DFT results

| Formula | System | Functional | Electron affinity [eV] |
|---|---|---|---|
| As2CdS6Sn | freestanding sheet | DFT-r2SCAN | 4.50 |